First-principles data

At the DD-PBE0 on HSE06 geometries level, a vacancy on the Ga sublattice (V_Ga) in gallium nitride (charge 0, spin 3/2, about C3v symmetry, nucleus: Ga with 4 N at 1.94 to 1.96 Å, 4.93 Å from the atom with the most spin) shows an e²qQ/h for ⁶⁹Ga of 4.03 MHz and a spin-up minus spin-down electron count in the atom's Voronoi cell of -0.001 electrons.